Compound  Symmetry  Theory  Volume per atom [A^3/atom]
ordered Sn0.25Ge0.25Si0.5O2  C2, no. 5  r²SCAN  15.1